Q: What does r2SCAN molecular dynamics give for one impact of a neutral 75 eV Ar atom on pristine W(110) (incident along the normal, on a line that passes 0.87 Å from W at the top and 0.84 Å from W 2.1 Å below the top, slab at 0 K, depths below the host's highest atom, negative above it) (remark: one trajectory, not a mean)?
A: The kinetic energy of the slab (at 113.4 fs) is 16.71 eV and the kinetic energy of the slab (at 700 fs) is 6.33 eV.

Task: estimate the r2SCAN molecular dynamics result for one impact of a neutral 15 eV Ar atom on GaN(0001), with three Cl for every four top Ga atoms (incident along the normal, on a line that passes 1.42 Å from Cl 1.8 Å above the top and 0.16 Å from Ga 0.1 Å below the top, slab at 0 K, depths below the host's highest atom, negative above it) (remark: one trajectory, not a mean).
Answer: kinetic energy of the slab (at 46.4 fs) 4.51 eV, kinetic energy of the slab (at 63.1 fs) 7.13 eV, kinetic energy of the slab (at 127.7 fs) 4.75 eV, kinetic energy of the slab (at 150.1 fs) 5.88 eV, kinetic energy of the slab (at 169.8 fs) 5.37 eV and kinetic energy of the slab (at 209.1 fs) 5.20 eV